Computed values

Formula & Symmetry & Method & Remark & Result \\
\hline
Sc₃RhAl₃Si₂ & P-62m, #189 & vdW-DF2 & - & cell volume per atom 18 Å³/atom \\
Cd₃Pt₄Zn & I4/mmm, #139 & HSE12 & - & cell volume per atom 16 Å³/atom \\
In₃PTe₂ & I4/mmm, #139 & HSE06 & - & ΔHf -0.2 eV atom⁻¹ \\
Ca3MgPNI2 & Pm & r2SCAN & - & lowest optical-branch frequency at the BZ center (negative for an imaginary mode) 56.74 cm⁻¹; direction-averaged optical dielectric constant 5.426; mean long-wavelength refractive index 2.329 \\
HfAg₂ & P6/mmm, #191 & PBEsol & - & ΔHf -0.1 eV atom⁻¹ \\
MgZnSn & F-43m, #216 & PET-OMat-S (machine-learned potential) & without LO-TO splitting & maximum zone-center phonon frequency (no LO-TO splitting) 177 cm⁻¹ \\
MgFe2O3 & C2/m & PBEsol & not the ground state & cell volume per atom 9 Å³/atom \\
NbPt & Pmma, #51 & r2SCAN & - & d_max from Pt to its first coordination shell 2.900 angstrom \\